B5SbAs4 in R3m | r2SCAN meta-GGA | volume 14.6 Å³ per atom
Pd2Cu5 in C2/m | EAM (force field) | volume 12.8 Å³ per atom
Hf3Zr3O2 in P1 | r2SCAN meta-GGA | volume 17.5 Å³ per atom
Cd2KCsSb2 in P-3m1 | PET-MAD-S 1.6 (machine-learned potential) | volume 37.6 Å³ per atom
Ta4HfC3N in Cm | DFT (PBEsol) | volume 12.1 Å³ per atom
Ti2TaGe2 in P4/mbm | r2SCAN meta-GGA | volume 16.0 Å³ per atom
Sc2Pd4Zn3 in C2/m | r2SCAN meta-GGA | volume 15.6 Å³ per atom
HfZr3Ni6 in Cm | r2SCAN+rVV10 | volume 14.9 Å³ per atom
AgPt8Pd2 in C2/m | PET-OMat-S (machine-learned potential) | volume 15.7 Å³ per atom
CaInO2Cl in C2/m | MACE-MPA-0+D3(BJ) (machine-learned potential) | volume 18.2 Å³ per atom
Nb2TaZn3F18 in Immm | DFT (PBEsol) | volume 15.9 Å³ per atom
PdNb3S6 in R-3 | PET-OMAD-S (machine-learned potential) | volume 17.6 Å³ per atom
Ba4As2O in I4mm | r2SCAN meta-GGA | volume 33.0 Å³ per atom
SnCa6SiO2 in Fm-3m | MS1 | volume 22.2 Å³ per atom
GaHg2V in P4/mmm | DFT (PBEsol) | volume 17.3 Å³ per atom
AlInTi2 in P4/mmm | HISS | volume 17.3 Å³ per atom
Zn2MgP2 in C2/m | SOGGA | volume 16.8 Å³ per atom
WCr3Mn2B8 in C2 | PET-OMat-S (machine-learned potential) | volume 8.4 Å³ per atom
TiNb2Se6 in C2/m | rVV10 | volume 22.6 Å³ per atom
CsLiCdTe2 in I-4m2 | PET-OMat-S (machine-learned potential) | volume 35.3 Å³ per atom
PdPt4La in P6/mmm | r2SCAN meta-GGA | volume 18.6 Å³ per atom
BiAlBa2O6 in Fm-3m | BLYP+D3(BJ) | volume 14.1 Å³ per atom
HfAgScSe4 in Imma | PET-MAD-S 1.6 (machine-learned potential) | volume 25.0 Å³ per atom
Mo8W2Ta in C2/m | DFT (PBEsol) | volume 15.6 Å³ per atom